crystal	symmetry	system	method	frequency of the lowest Γ-point optical mode (negative values denote imaginary frequencies) [cm-1]
TiMo2Si3C6	P3m1	-	PET-OMat-S (machine-learned potential)	53.43
AlNaSiSe4	No. 82	-	SevenNet-l3i5 (machine-learned potential)	49.86
Co8Pt3Fe	No. 10	-	PET-OMat-S (machine-learned potential)	81.91
C24H12	P21/c	at 3 GPa	HSE06+D3(BJ)	54.76
AlScO3	No. 194	-	DFT (r2SCAN)	-71.51
OsO2F4	P61	+0.5% biaxial strain in the (0001) plane	PET-OMAD-S+D3(BJ) (machine-learned potential)	10.70
Be2PN3	No. 36	-	PET-OMat-S (machine-learned potential)	305.4
Lu8AsP3Sb4	No. 139	-	PET-OMat-S (machine-learned potential)	36.21
MgRb2Cl2Br2	No. 139	-	DFT (r2SCAN)	50.01
HgZn6Te7	I-4m2	-	MACE-MPA-0 (machine-learned potential)	24.48
InCoMn	No. 107	-	DFT-PBEsol	151.9
Al2ZrO5	Cmcm	-	HISS	-63.53